First-principles data

We ran r²SCAN+rVV10 on initially clean amorphous Al2O3 with 5.4 O atoms per nm² each replaced by 2 Cl (lateral cell area of 1.11 nm²) (remark: a rebuilt layer, which a real surface needn't reach; one patch of a glass that a learned potential made) and found that its mean Bader charge on the unmodified surface, lifted Al bonded to 4 added Cl is 2.58 e and its mean q_Bader(Al) after modification, lifted surface Al bonded to 4 added Cl atoms is 2.47 e.
When a surface N atom (bonded to 2 Si, and to Hf of the adsorbate; 1.5 Å below the adsorbate-free surface's top heavy atom) beside the adsorbed product of the step Hf-N-H* + SiH2Cl2 → Hf-N-SiH2Cl* + HCl (earlier: HfCl4 binds at N-H and loses Cl as HCl, then NH3 replaces the grafted group's Cl with NH2, releasing HCl (three times)) on β-Si3N4 (0001) with surface densities of 6.0 nm⁻² for NH2 and 6.0 nm⁻² for NH (0.67 nm⁻² coverage) is calculated with r²SCAN ΔSCF on r²SCAN+rVV10 geometries (remark: its lab check passed, but had no case like this; the product may have lower forms), the N 1s core-electron binding energy (CEBE) from the adsorbate-free substrate's vacuum level on a scale anchored to one measured line is 399.66 eV, the N 1s CLS relative to the substrate component is -0.76 eV, the N 1s XPS shift due to initial-state effects, measured from the substrate's own peak is -0.65 eV and the core-hole screening contribution to the N 1s BE shift relative to the substrate signal is -0.11 eV.
We ran optB88-vdW//rev-vdW-DF2 on SiCl2I2 adsorbed on Ru/Si-terminated CsCl-type RuSi(110) (remark: the same calculation in rev-vdW-DF2 missed its lab check on binding energies; some starts fell apart, so it may be short-lived) and found that its ΔG of adsorption at 200 °C and a pressure of 10 Pa, harmonic adsorbate model is 0.25 eV, its ΔG of adsorption at 300 °C and a pressure of 10 Pa, harmonic adsorbate model is 0.51 eV and its ΔG of adsorption at 400 °C and a pressure of 10 Pa, harmonic adsorbate model is 0.77 eV.
We ran rev-vdW-DF2//r²SCAN+rVV10 on the reaction Hf(OiPr)4 → Hf(OiPr)3* + OiPr* (Hf(OiPr)4 = tetraisopropoxohafnium) at a full inhibitor layer of butanethiol (bound by BuSH → C4H9* + S* + ½ H2; 2.7 per nm²) on bare W(110) (1.48 nm² cell) (remark: not checked against measurements; an unconfirmed saddle; its electronic state is in doubt; the inhibitors move aside, over an unknown barrier) and found that its activation barrier from the adsorbed state is 1.28 eV.